{"compound": "amorphous In-Ga oxide (In:Ga = 1:2)", "system": "Ga atom (bonded to 4 O; 3.66 Å from the defect) at an O vacancy (charge +2; the missing O was bonded to 3 Ga; nearest metals Ga at 2.2 Å, Ga at 2.6 Å, Ga at 2.6 Å, Ga at 3.1 Å and Ga at 3.2 Å)", "method": "HSE06 on r²SCAN geometries", "remark": "such values missed their lab check; a learned potential made the glass; includes a lasting rearrangement of the glass", "gallium-71 quadrupolar coupling C_Q [MHz]": 34.1}
{"compound": "amorphous In-Ga-Zn-O (In:Ga:Zn = 1:4:1)", "system": "Ga atom (neighbours O at 1.79, 1.83 and 1.83 Å; H at 1.76 Å; nearest metal Ga at 3.16 Å; 1.76 Å from the defect) at an O vacancy holding one H (charge +1; as H on metal; the missing O was bonded to 3 Ga; nearest metals Ga at 1.8 Å, Ga at 2.0 Å, Ga at 2.5 Å, Ga at 3.4 Å and In at 3.6 Å)", "method": "HSE06 on r²SCAN geometries", "remark": "such values missed their lab check; a learned potential made the glass", "gallium-71 quadrupolar coupling C_Q [MHz]": 24.0, "ηQ": 0.40}
{"compound": "amorphous oxide of Ga and Zn in the atomic ratio 1:5", "system": "Ga atom (bonded to 4 O; 3.51 Å from the defect) at an O vacancy holding one H (charge -1; as H on metal; the missing O was bonded to 4 Zn; nearest metals Zn at 1.9 Å, Zn at 2.0 Å, Zn at 2.1 Å, Zn at 2.2 Å and Zn at 3.4 Å)", "method": "r2SCAN", "remark": "such values missed their lab check; a learned potential made the glass; it may ionize in a larger cell; metals trap two of the electrons, and in HSE06 such forms are almost never as stable as charge +1; the sign means little, as η is near 1", "gallium-71 quadrupolar coupling C_Q [MHz]": -11.6, "ηQ": 0.96}
{"compound": "amorphous In-Ga-Zn-O (In:Ga:Zn = 2:3:1)", "system": "Ga atom (bonded to 4 O at 1.80 to 1.93 Å), pristine, quenched model 6", "method": "LAK on r²SCAN geometries", "remark": "such values missed their lab check; a learned potential made the glass", "gallium-71 quadrupolar coupling C_Q [MHz]": 29.0}
{"compound": "amorphous In-Ga oxide (In:Ga = 1:5)", "system": "Ga atom (bonded to 4 O at 1.84 to 1.89 Å) (the 2nd highest in coupling of 3 such), defect-free, quenched sample 3", "method": "r²SCAN with semicore states", "remark": "such values missed their lab check; a learned potential made the glass", "gallium-71 quadrupolar coupling C_Q [MHz]": 11.5}
{"compound": "amorphous In-Ga-Zn-O (In:Ga:Zn = 1:2:1)", "system": "Ga atom (bonded to 4 O; 3.65 Å from the defect) at an O vacancy holding one H (charge -1; as H on metal; the missing O was bonded to 2 In and 1 Ga; nearest metals Zn at 1.6 Å, Ga at 1.7 Å, In at 2.3 Å, In at 2.5 Å and In at 3.7 Å)", "method": "LAK on r²SCAN geometries", "remark": "such values missed their lab check; a learned potential made the glass; metals trap two of the electrons, and in HSE06 such forms are almost never as stable as charge +1", "gallium-71 quadrupolar coupling C_Q [MHz]": 9.7}
{"compound": "amorphous oxide of Ga and Zn in the atomic ratio 1:1", "system": "Ga atom (bonded to 4 O at 1.82 to 1.92 Å), pristine, quenched model 6", "method": "r²SCAN with semicore states", "remark": "such values missed their lab check; a learned potential made the glass", "gallium-71 quadrupolar coupling C_Q [MHz]": -20.0}
{"compound": "amorphous-phase InGaZnO4", "system": "Ga atom (bonded to 4 O; to 5 O without the defect; 3.47 Å from the defect) at an O vacancy holding one H (charge -1; as H on metal; the missing O was bonded to 3 In and 1 Zn; nearest metals In at 2.1 Å, In at 2.1 Å, In at 2.4 Å, Zn at 2.4 Å and Zn at 3.0 Å)", "method": "r2SCAN", "remark": "such values missed their lab check; a learned potential made the glass; it may ionize in a larger cell; metals trap two of the electrons, and in HSE06 such forms are almost never as stable as charge +1", "gallium-71 quadrupolar coupling C_Q [MHz]": -24.4, "ηQ": 0.75}
{"compound": "amorphous Ga2O3", "system": "Ga atom (bonded to 4 O and 1 H; to 5 O without the defect; 1.98 Å from the defect) at an O vacancy holding two H (charge 0; as two H on metals; the missing O was bonded to 3 Ga; nearest metals Ga at 1.7 Å, Ga at 2.1 Å, Ga at 2.9 Å, Ga at 3.2 Å and Ga at 3.5 Å)", "method": "HSE06 on r²SCAN geometries", "remark": "such values missed their lab check; a learned potential made the glass", "gallium-71 quadrupolar coupling C_Q [MHz]": 32.8}
{"compound": "amorphous In-Ga-Zn-O (In:Ga:Zn = 1:3:2)", "system": "Ga atom (bonded to 4 O; 3.89 Å from the defect) at an O vacancy (charge 0; the missing O was bonded to 3 Ga; nearest metals Ga at 1.6 Å, Ga at 2.5 Å, Zn at 2.6 Å, Ga at 2.6 Å and Ga at 3.3 Å)", "method": "HSE06 on r²SCAN geometries", "remark": "such values missed their lab check; a learned potential made the glass", "gallium-71 quadrupolar coupling C_Q [MHz]": 17.6}
{"compound": "amorphous oxide of In and Ga in the atomic ratio 1:1", "system": "Ga atom (bonded to 5 O at 1.88 to 1.97 Å), pristine, quenched model 7", "method": "LAK on r²SCAN geometries", "remark": "such values missed their lab check; a learned potential made the glass", "gallium-71 quadrupolar coupling C_Q [MHz]": 12.8}
{"compound": "amorphous In-Ga-Zn oxide (In:Ga:Zn = 4:1:1)", "system": "Ga atom (bonded to 4 O; 3.77 Å from the defect) at interstitial H (charge -1; as H on metal; nearest metals In at 1.8 Å, In at 2.1 Å, Zn at 3.0 Å, In at 3.1 Å and In at 3.4 Å)", "method": "LAK on r²SCAN geometries", "remark": "such values missed their lab check; a learned potential made the glass; usually not the lowest form at this charge", "gallium-71 quadrupolar coupling C_Q [MHz]": 6.6}
{"compound": "amorphous In-Ga-Zn-O (In:Ga:Zn = 3:2:1)", "system": "Ga atom (bonded to 4 O; 3.92 Å from the defect) at interstitial H (charge -1; as a hydroxyl; nearest metals Ga at 2.5 Å, In at 2.7 Å, In at 2.9 Å, In at 2.9 Å and In at 3.0 Å)", "method": "HSE06 on r²SCAN geometries", "remark": "such values missed their lab check; a learned potential made the glass; it may ionize in a larger cell; metals trap two of the electrons, and in HSE06 such forms are almost never as stable as charge +1; includes a lasting rearrangement of the glass", "gallium-71 quadrupolar coupling C_Q [MHz]": -20.3}
{"compound": "amorphous oxide of In and Ga in the atomic ratio 2:1", "system": "Ga atom (neighbours O at 1.87, 1.90, 1.93 and 2.06 Å; H at 1.75 Å; nearest metal In at 3.17 Å; 1.75 Å from the defect) at an O vacancy holding two H (charge +2; as one H on metal and a hydroxyl; the missing O was bonded to 1 In and 2 Ga; nearest metals Ga at 1.8 Å, Ga at 2.0 Å, In at 2.6 Å, In at 3.3 Å and In at 3.3 Å)", "method": "HSE06 on r²SCAN geometries", "remark": "such values missed their lab check; a learned potential made the glass; includes a lasting rearrangement of the glass", "gallium-71 quadrupolar coupling C_Q [MHz]": 24.7, "ηQ": 0.63}
{"compound": "amorphous oxide of Ga and Zn in the atomic ratio 5:1", "system": "Ga atom (bonded to 4 O at 1.80 to 1.89 Å) (the highest in coupling of 3 such), pristine, quenched model 5", "method": "LAK on r²SCAN geometries", "remark": "such values missed their lab check; a learned potential made the glass", "gallium-71 quadrupolar coupling C_Q [MHz]": -13.8}
{"compound": "amorphous oxide of Ga and Zn in the atomic ratio 2:1", "system": "Ga atom (bonded to 5 O at 1.86 to 2.15 Å), pristine, quenched model 5", "method": "LAK on r²SCAN geometries", "remark": "such values missed their lab check; a learned potential made the glass", "gallium-71 quadrupolar coupling C_Q [MHz]": -8.3}